Computed values

In-doped m-Hf0.5Zr0.5O2 (P21/c), 18.8 cat% In, with 4.69% compensating O vacancies (zero external stress, random alloy modelled by one Hf13Zr13In6O61 SQS) was studied in r2SCAN+rVV10, where its ⟨ε^S⟩, static relative permittivity equals 17.1, its minimum principal value of the static relative permittivity tensor at fixed strain equals 14.6, its second-largest principal static permittivity at constant strain equals 17.7 and its maximum principal static dielectric constant, strain-clamped equals 18.9.